Simulation summary

At the DFT-PBEsol level, tetragonal AlNi6Pd (P4/mmm, No. 123) (-0.8% isotropic strain within the (001) plane) shows an a of 3.533 Å, a c lattice constant of 7.143 Å, a theoretical density of 9.041 g/cc, a mean nearest-neighbor separation of 2.484 Å, a minimum distance from Pd to its nearest neighbors of 2.499 Å and a longest Pd–neighbour distance in the first coordination sphere of 2.545 Å.
According to DFT-PBE, orthorhombic HfNa3F8 (Cmcm, No. 63) (-3% isotropic strain within the (010) plane) has an a of 7.299 Å, a unit-cell edge length b of 14.56 Å, a c lattice constant of 6.898 Å, a theoretical density of 3.618 g/cc, a mean nearest-neighbor separation of 2.075 Å and a minimum distance from Hf to its nearest neighbors of 1.989 Å.
According to DFT-PBEsol, rutile NbO2 has an a of 4.921 Å, a c lattice constant of 2.886 Å, a theoretical density of 5.935 g/cc and a mean nearest-neighbor separation of 2.012 Å. In the lab, it shows a = 4.84, c = 2.99 Å (rutile type, powder) and a density of 5.9 g/cm³ (rutile type).
According to r2SCAN+rVV10, GeSb2S4 (R-3m) (-0.5% biaxial strain in the (0001) plane) has an a of 3.434 Å, a c lattice constant of 46.23 Å, a theoretical density of 4.689 g/cc, a mean nearest-neighbor separation of 2.517 Å, a minimum distance from Ge to its nearest neighbors of 2.415 Å and a longest Ge–neighbour distance in the first coordination sphere of 2.415 Å.
At the DFT-PBE level, trigonal In3NPAs (P3m1, No. 156) (uniaxial [0001] strain of -1.5%) shows an a of 4.059 Å, a c lattice constant of 9.910 Å, a theoretical density of 5.453 g/cc, a mean nearest-neighbor separation of 2.393 Å, a minimum distance from N to its nearest neighbors of 2.166 Å and a longest N–neighbour distance in the first coordination sphere of 2.401 Å.
According to DFT-PBEsol, orthorhombic InTl2I3 (Cmmm, No. 65) (at 3 GPa) has an a of 5.641 Å, a unit-cell edge length b of 16.93 Å, a c lattice constant of 3.988 Å, a theoretical density of 7.885 g/cc, a mean nearest-neighbor separation of 3.450 Å and a minimum distance from I to its nearest neighbors of 3.445 Å.
At the DFT-PBEsol level, triclinic Ti2SiGeN4O2 (P1, No. 1) (+1% isotropic strain within the (001) plane) shows an a of 5.216 Å, a unit-cell edge length b of 5.724 Å, a c lattice constant of 5.653 Å, a theoretical density of 3.159 g/cc, a mean nearest-neighbor separation of 1.759 Å and a minimum distance from Si to its nearest neighbors of 1.651 Å.
At the DFT-PBE level, SnGeSi6 (R3m) (+3.6% biaxial strain in the (0001) plane) shows an a of 8.275 Å, a c lattice constant of 9.616 Å, a theoretical density of 3.143 g/cc, a mean nearest-neighbor separation of 2.438 Å, a minimum distance from Ge to its nearest neighbors of 2.506 Å and a longest Ge–neighbour distance in the first coordination sphere of 2.599 Å.
At the rev-vdW-DF2 level, ZrTaTe4 (P-3m1) (+0.75% uniaxial strain along [11-20]) shows an a of 3.800 Å, a c lattice constant of 13.45 Å, a theoretical density of 7.691 g/cc, a mean nearest-neighbor separation of 2.852 Å, a minimum distance from Zr to its nearest neighbors of 2.883 Å and a longest Zr–neighbour distance in the first coordination sphere of 2.887 Å.
According to DFT-PBEsol, Pb2ZrTiO6 (Amm2) has an a of 4.021 Å, a unit-cell edge length b of 8.008 Å, a c lattice constant of 8.368 Å, a theoretical density of 8.006 g/cc and a mean nearest-neighbor separation of 2.039 Å.
According to DFT (LDA), Cu4InGa3O8 (C2/m) (+0.8% biaxial strain in the (001) plane) has an a of 23.39 Å, a unit-cell edge length b of 3.036 Å, a c lattice constant of 5.228 Å, a theoretical density of 6.505 g/cc, a mean nearest-neighbor separation of 1.866 Å and a minimum distance from Cu to its nearest neighbors of 1.813 Å.
According to DFT-PBE, L10 FeNi (P4/mmm, No. 123) (+0.5% isotropic strain within the (001) plane) has an a of 2.530 Å, a c lattice constant of 3.567 Å, a theoretical density of 8.329 g/cc, a mean nearest-neighbor separation of 2.526 Å, a minimum distance from Ni to its nearest neighbors of 2.526 Å and a longest Ni–neighbour distance in the first coordination sphere of 2.530 Å. In experiments on unstrained FeNi (tetrataenite, P4/mmm), a = 2.533, c = 3.582 Å (X-ray diffraction) and the density is 8.28 g/cm³.
At the DFT (r2SCAN) level, CuPt-ordered AlGaAs2 (at 2 GPa) shows an a of 3.978 Å, a c lattice constant of 19.48 Å, a theoretical density of 4.601 g/cc, a mean nearest-neighbor separation of 2.435 Å, a minimum distance from Ga to its nearest neighbors of 2.437 Å and a longest Ga–neighbour distance in the first coordination sphere of 2.438 Å.
According to DFT-PBE, orthorhombic TiZrO4 (Cmmm, No. 65) (-1.6% isotropic strain within the (100) plane) has an a of 6.758 Å, a unit-cell edge length b of 6.671 Å, a c lattice constant of 3.083 Å, a theoretical density of 4.853 g/cc, a mean nearest-neighbor separation of 1.998 Å and a minimum distance from Ti to its nearest neighbors of 1.980 Å. In the lab, unstrained TiZrO4 (orthorhombic, Pbcn) shows a density of 5.15 g/cm³ (theoretical density from unit cell).
According to DFT (r2SCAN), a two-dimensional crystal of MoTaSeTe3 (+2% in-plane uniaxial strain perpendicular to the shortest lattice vector) has an a of 3.569 Å, a unit-cell edge length b of 6.321 Å, a mean nearest-neighbor separation of 2.666 Å, a vertical distance between the top and bottom atoms of 3.672 Å, a minimum distance from Ta to its nearest neighbors of 2.549 Å and a longest Ta–neighbour distance in the first coordination sphere of 2.796 Å.
At the DFT-PBEsol level, orthorhombic HgCd4S5 (Imm2, No. 44) (+2% isotropic strain within the (001) plane) shows an a of 4.212 Å, a unit-cell edge length b of 21.04 Å, a c lattice constant of 5.652 Å, a theoretical density of 5.375 g/cc, a mean nearest-neighbor separation of 2.532 Å and a minimum distance from S to its nearest neighbors of 2.529 Å. Measurements on unstrained HgCd4S5 (phase not stated) find a density of 5.492 g/cm³ (orthorhombic, X-ray density from lattice parameters).
According to DFT-PBEsol, D022-Ga3Ti (I4/mmm, No. 139) has an a of 3.743 Å, a c lattice constant of 8.671 Å, a theoretical density of 7.026 g/cc, a mean nearest-neighbor separation of 2.647 Å, a minimum distance from Ga to its nearest neighbors of 2.647 Å and a longest Ga–neighbour distance in the first coordination sphere of 2.864 Å. Experiment gives it a = 3.789, c = 8.734 Å (D022).
At the DFT-PBEsol level, Ge5Si3 (P3m1) shows an a of 3.944 Å, a c lattice constant of 12.93 Å, a theoretical density of 4.265 g/cc and a mean nearest-neighbor separation of 2.403 Å.
At the DFT-PBEsol level, monoclinic TiSnPb2O6 (P21/c, No. 14) (-1.5% isotropic strain within the (001) plane) shows an a of 7.923 Å, a unit-cell edge length b of 5.547 Å, a c lattice constant of 5.688 Å, a theoretical density of 8.994 g/cc, a mean nearest-neighbor separation of 2.089 Å and a minimum distance from Pb to its nearest neighbors of 2.513 Å.
According to DFT-PBE, trigonal Al2Mo3Ti3C4 (P3m1, No. 156) has an a of 3.039 Å, a c lattice constant of 18.69 Å, a theoretical density of 5.925 g/cc, a mean nearest-neighbor separation of 2.224 Å, a minimum distance from Mo to its nearest neighbors of 2.104 Å and a longest Mo–neighbour distance in the first coordination sphere of 2.224 Å.
At the DFT-PBEsol level, SrHfBi2Sb4 (P4/mmm) (at 1 GPa) shows an a of 5.148 Å, a c lattice constant of 8.073 Å, a theoretical density of 9.090 g/cc, a mean nearest-neighbor separation of 3.211 Å, a minimum distance from Bi to its nearest neighbors of 3.148 Å and a longest Bi–neighbour distance in the first coordination sphere of 4.037 Å.
At the DFT-PBEsol level, LuSi2NbO8 (I-4m2) shows an a of 6.592 Å, a c lattice constant of 5.926 Å, a theoretical density of 5.829 g/cc and a mean nearest-neighbor separation of 1.714 Å.
According to DFT-PBEsol, a two-dimensional crystal of Cs2O has an a of 4.127 Å, a mean nearest-neighbor separation of 2.822 Å and a vertical distance between the top and bottom atoms of 3.024 Å.
At the DFT-PBEsol level, monoclinic CrCo2CuO4 (C2/m, No. 12) (+0.5% isotropic strain within the (001) plane) shows an a of 11.53 Å, a unit-cell edge length b of 2.862 Å, a c lattice constant of 4.901 Å, a theoretical density of 6.177 g/cc, a mean nearest-neighbor separation of 1.887 Å and a minimum distance from Cr to its nearest neighbors of 1.886 Å.
At the DFT-PBEsol level, rhombohedral SnPbTe2 (R-3m, No. 166) shows an a of 4.500 Å, a c lattice constant of 22.08 Å, a theoretical density of 7.476 g/cc and a mean nearest-neighbor separation of 3.167 Å.
According to DFT-PBEsol, orthorhombic Si2GeO6 (C222, No. 21) (-1.6% isotropic strain within the (001) plane) has an a of 5.061 Å, a unit-cell edge length b of 8.903 Å, a c lattice constant of 5.781 Å, a theoretical density of 2.866 g/cc, a mean nearest-neighbor separation of 1.627 Å and a minimum distance from Ge to its nearest neighbors of 1.728 Å.
At the DFT-PBEsol level, Lu2CdS4 (Fd-3m) shows an a of 10.95 Å, a theoretical density of 5.970 g/cc and a mean nearest-neighbor separation of 2.563 Å. When it is measured, a = 11 Å (spinel) and the density is 5.91 g/cm³ (spinel, calculated from lattice parameters).
At the DFT-PBE level, monoclinic InSc2YN4 (P2/m, No. 10) (uniaxial [001] strain of +0.5%) shows an a of 5.686 Å, a unit-cell edge length b of 3.306 Å, a c lattice constant of 5.780 Å, a theoretical density of 5.688 g/cc, a mean nearest-neighbor separation of 2.301 Å and a minimum distance from In to its nearest neighbors of 2.372 Å.
At the PBE+D3(BJ) level, trigonal Al2Ga2Se3S (P3m1, No. 156) shows an a of 3.705 Å, a c lattice constant of 31.93 Å, a theoretical density of 4.045 g/cc, a mean nearest-neighbor separation of 2.425 Å, a minimum distance from Ga to its nearest neighbors of 2.440 Å and a longest Ga–neighbour distance in the first coordination sphere of 2.457 Å.
At the rev-vdW-DF2 level, rock-salt SnSe (Fm-3m, No. 225) shows an a of 6.026 Å, a theoretical density of 6.000 g/cc, a mean nearest-neighbor separation of 3.013 Å, a minimum distance from Sn to its nearest neighbors of 3.013 Å and a longest Sn–neighbour distance in the first coordination sphere of 3.013 Å. Experimentally, it has a = 6.023 Å (NaCl type). Experimentally, SnSe (orthorhombic, Pnma) has a density of 6.174 g/cm³.
According to DFT (r2SCAN), cubic LiK3O2 (Pn-3m, No. 224) (at 8 GPa) has an a of 5.829 Å, a theoretical density of 2.620 g/cc, a mean nearest-neighbor separation of 2.524 Å, a minimum distance from Li to its nearest neighbors of 2.524 Å, a longest Li–neighbour distance in the first coordination sphere of 2.524 Å and a relative change in volume ΔV/V_0 of -14.08 %.
At the DFT-PBEsol level, nitratine (NaNO3) (R-3c, No. 167) shows an a of 5.113 Å, a c lattice constant of 16.44 Å, a theoretical density of 2.275 g/cc and a mean nearest-neighbor separation of 1.488 Å. In experiments on it, a = 5.07, c = 16.829 Å (soda niter (calcite type), 298 K, X-ray diffraction) and the density is 2.257 g/cm³ (given as specific gravity).